SnS-type SnSiSSe monolayer in which Si and S sit on the upper side and Sn and Se on the lower side, in a form with no polar shift, on the polar form's lattice by HSE06 on r²SCAN+rVV10 geometries (remark: not checked against measurements) -> relative energy (polar phase set to zero) 1131.37 meV per 4-atom cell
SnS-type monolayer Sn2SSe with Sn and S in the upper half and Sn and Se in the lower half, in a form with no polar shift, on the polar form's lattice by LDA (remark: not checked against measurements) -> relative energy (polar phase set to zero) 11.48 meV per 4-atom cell
monolayer of SnS-type PbSnSe2 whose upper sublayer holds Sn and Se and whose lower sublayer holds Pb and Se, in a form with no polar shift, on its own relaxed lattice by LDA (remark: not checked against measurements; it has no polar well) -> relative energy (polar phase set to zero) 0.01 meV per 4-atom cell
SnS-structured monolayer SnSe, at +4% biaxial strain, in a form that is relaxed from a start with the two planes slid opposite ways, and the metals close together between the chalcogens, on the polar form's lattice by LDA (remark: not checked against measurements) -> relative energy (polar phase set to zero) 299.16 meV per 4-atom cell
SnS-type SnSiSeTe monolayer in which Si and Te sit on the upper side and Sn and Se on the lower side, in a form with the polar displacement along the diagonal, on its own relaxed lattice by r²SCAN+rVV10 (remark: not checked against measurements; the gap closes away from the polar form, so it's sensitive to the k-mesh) -> relative energy (polar phase set to zero) 29.37 meV per 4-atom cell
SnS-type monolayer Sn2STe with Sn and S in the upper half and Sn and Te in the lower half, in a form that is relaxed from a start with the two planes slid opposite ways, and the metals close together between the chalcogens, on the polar form's lattice by r²SCAN+rVV10 (remark: not checked against measurements; the gap closes away from the polar form, so it's sensitive to the k-mesh) -> relative energy (polar phase set to zero) 40.48 meV per 4-atom cell
SnS-structured monolayer SnTe, at +2% strain along the zigzag axis with the other axis held, in a form that is relaxed from a start with the two planes slid opposite ways, and the metals close together between the chalcogens, on the polar form's lattice by r²SCAN (remark: not checked against measurements) -> relative energy (polar phase set to zero) 170.40 meV per 4-atom cell
monolayer of SnS-type SnSiSe2 whose upper sublayer holds Si and Se and whose lower sublayer holds Sn and Se, in a form with no polar shift, on its own relaxed lattice by r²SCAN (remark: not checked against measurements; the gap closes away from the polar form, so it's sensitive to the k-mesh) -> relative energy (polar phase set to zero) 277.25 meV per 4-atom cell
an SnS-type monolayer of GeS, at -2% strain along the zigzag axis with the other axis held, in a form that is relaxed from a start with the two planes slid opposite ways, and the metals close together between the chalcogens, on the polar form's lattice by GGA-PBEsol (remark: not checked against measurements) -> relative energy (polar phase set to zero) 52.29 meV per 4-atom cell
an SnS-type monolayer of PbSnSeTe (Sn and Se above, Pb and Te below), in a form with the polar displacement turned along the zigzag axis, on the polar form's lattice by r²SCAN+rVV10 (remark: not checked against measurements) -> relative energy (polar phase set to zero) 72.26 meV per 4-atom cell
an SnS-type monolayer of SiGeS2 (Si and S above, Ge and S below), in a form with the polar displacement turned along the zigzag axis, on the polar form's lattice by r²SCAN+rVV10 (remark: not checked against measurements; the gap closes away from the polar form, so it's sensitive to the k-mesh) -> relative energy (polar phase set to zero) 1189.34 meV per 4-atom cell
an SnS-type monolayer of SnSiS2 (Si and S above, Sn and S below), in a form with no polar shift, on the polar form's lattice by LDA (remark: not checked against measurements; the gap closes away from the polar form, so it's sensitive to the k-mesh) -> relative energy (polar phase set to zero) 336.80 meV per 4-atom cell
SnS-type SnGeSSe monolayer in which Ge and Se sit on the upper side and Sn and S on the lower side, in a form with no polar shift, on its own relaxed lattice by GGA-PBEsol (remark: not checked against measurements) -> relative energy (polar phase set to zero) 12.68 meV per 4-atom cell